Compound, Symmetry, Theory, Remark, Result, lab value
WSrBa2O6, No. 225, r2SCAN meta-GGA, -, net magnetic moment 0.0 μB per atom, -
FeSi2, Cmce, DD-r²SCANH, -, calculated band gap 1.2 eV, "band gap = 0.86 eV (β, quasidirect)"
Cr3NaS3, No. 176, r²SCAN+rVV10, -, formation energy -0.9 eV per atom, -
Cr16Co4O39, No. 25, r²SCAN+U, the magnetic order is undecided, largest atomic moment 1.89 μB; magnetisation 0.50 T; lead of parallel spins over the best other order -6 meV per magnetic atom, -
K2Ge4Se4S5, P1, HSE06 hybrid DFT, -, calculated least direct gap 2.54 eV, -
Ca2TlCsF6, No. 225, HSE06 hybrid DFT, -, calculated least direct gap 6.89 eV; density 4.79 g/cm³; energy above competing phases 14 meV/atom, -
dolomite calcium magnesium carbonate, -, HSE06 hybrid DFT, -, calculated least direct gap 7.73 eV; density 2.85 g/cm³; energy above competing phases -4 meV/atom, "density = 2.86 g/cm³ (dolomite, 298 K, specific gravity)"
ordered Ge0.5Si0.5O2, No. 82, DFT (PBE), -, calculated least direct gap 4.65 eV, -
Cs2CoSiO4, Cmc21, DFT (PBE), -, density 4.48 g/cm³; energy above competing phases 48 meV/atom; cohesive energy 4.82 eV/atom, -
CoNa2O3, No. 36, DFT (PBE), -, largest atomic moment 2.46 μB; magnetisation 0.00 T; lead of parallel spins over the best other order -169 meV per magnetic atom, -
Cr3CN2, R-3m, DFT (PBE), -, formation energy -0.3 eV per atom, -
γ-triphosphorus pentanitride, -, AFQMC on cohesion (against r²SCAN), -, correction by AFQMC to the cohesive energy 0.05 eV per atom, -